With DFT (r2SCAN), we obtain for orthorhombic As3 Ga1 In4 N2 (Imm2) a theoretical electronic band gap of 0.00 eV. With DD-r2SCANH, we obtain for hexagonal F1 Se1 Y1 (P63mc) a theoretical electronic band gap of 4.20 eV.